formula & space group & case & functional & remark & electron affinity [eV] \\
\hline
Ag$_{3}$PTe$_{4}$ (100) & Pmn2$_{1}$, orthorhombic & 17.3 Å slab & DFT (LDA) & - & 4.26 \\
Cs$_{2}$MgCl$_{4}$ (100) & I4/mmm, tetragonal & 7.6 Å slab & MVS & - & 0.76 \\
UO$_{3}$ (100) & P2$_{1}$2$_{1}$2$_{1}$, orthorhombic & 7.8 Å slab & DFT (PBEsol) & - & 5.70 \\
Mo$_{2}$SSe$_{2}$Te & - & Sb$_{Te}$ in a sheet, 12.5% Sb-doped & DFT (r2SCAN) & doubtful & 5.24 \\